[r2SCAN meta-GGA] zirconium dioxide (P4₂/nmc), (100) biaxial strain, ε = +1%: c-axis length = 5.278 Å, volumetric mass density = 5.958 g/cc, mean nearest-neighbour distance = 2.072 Å, distance from zirconium to the closest atom in its first coordination shell = 2.067 Å, first-shell Zr bond distance (max.) = 2.083 Å, out-of-plane strain ε_⊥ for the (100) orientation = -0.762 %; vs experiment: unstrained ZrO2 (tetragonal, P42/nmc): a = 3.64, c = 5.27 Å, density 6.078 g/cm³ (powder, X-ray density, XRD)
[HSE06 hybrid DFT] TeSO₄ (Ima2) (remark: doubtful: two programs disagree under PBEsol): c-axis length = 4.558 Å